* As_Ga point defect near the Al2O3/As-terminated In0.5Ga0.5As(001) heterointerface, interface 2 (lower, As-terminated In0.5Ga0.5As (001) vs Al2O3), 5.4 Å into In0.5Ga0.5As, site with 4 As bonds: TASK (remark: one site in one model; one charge is only metastable; not converged with the cell's size; the same calculation in HSE06 missed its lab check) energy of the 0/-2 transition level relative to the valence-band edge of In0.5Ga0.5As 0.86 eV
* α-quartz SiO2 (P3221), Al on Si's site next to interstitial K, charge +1, spin 1/2, about C1 symmetry, nucleus: Al with 4 O at 1.68 to 1.79 Å, part of the defect, 1.79 Å from the atom with the most spin: HSE06 (remark: HSE06, which gave the structure, may spread the hole too far; the isotropic part lacks core polarization) aluminum-27 A-tensor principal value closest to zero -27.7 MHz, intermediate-magnitude principal component of A(²⁷Al) -28.5 MHz, largest-magnitude principal value of the ²⁷Al hyperfine tensor -29.6 MHz
* B-substituted R3m InGaZnO4 (Zn-site fraction 6.25%, dopant density 7.7×10²⁰ cm⁻³), Ga/Zn layer-ordered crystal, periodic neutral dopants on Cs sites, pristine r2SCAN cell, no SOC: r2SCAN (remark: not checked against measurements; another form is close in energy, and other methods may prefer it) relative band velocity at EF (doped/undoped, with the dopant-array band-folding correction) 0.99, unfolded-band spectral weight at kF 97 %, B character of the band at the Fermi surface 0.2 %, projected weight of the undoped band on the atom to be replaced, at the Fermi surface 0.5 %
* 4H-SiC (P63mc), C on Si's site next to F on C's site, on the hexagonal site of Si and the quasi-cubic site of C, net spin 1 μB at charge +2 and 0 μB at charge +1: r2SCAN (remark: may be a broken-symmetry spin state; one vibration describes it poorly; such barriers missed their lab check, and real ones can be far lower) classical hole capture barrier at charge +1 from the configuration coordinate diagram 1.41 eV, Marcus barrier for hole capture in charge state +1 0.51 eV